{"formula": "Sc2In2P3F3", "sg": "C2", "xc": "PBEsol0", "median energy of the optical transitions [eV]": 4.980}
{"formula": "Sc6Zn6SnPb2", "sg": "C2/m", "case": "at 9 GPa", "xc": "DFT (PBEsol)", "density of states within about 0.4 eV of the Fermi level [states/eV per atom]": 0.706}